DFT results

We ran DFT (r2SCAN) on interstitial boron at the coincidence interface of MoSi2(110) (tetragonal) with Ru(0001) (one solute per 1.24 nm² of interface, lattice-matched at 7:19 surface cells with a 4.2° twist, mismatch strain of 1.6% and 1.3% taken up by Ru) (remark: not checked against measurements; an idealized interface, with no sites tried inside the Ru) and found that its ΔE_seg for the preferred segregation site, vs an interstitial site in bulk MoSi2 (<0 = bound) is -1.75 eV.

When interstitial F at the coincidence interface of tetragonal MoSi2(110) with two sheets of graphene (one solute atom per 0.71 nm², matched at 4:13 surface cells, rotated by 13.9°, graphene strained by 2.1% and 1.8%) is calculated with r2SCAN+rVV10 (remark: not checked against measurements; an idealized interface, with no sites tried inside the graphene), the ΔE_seg for the preferred segregation site, vs an interstitial site in bulk MoSi2 (<0 = bound) is -5.51 eV.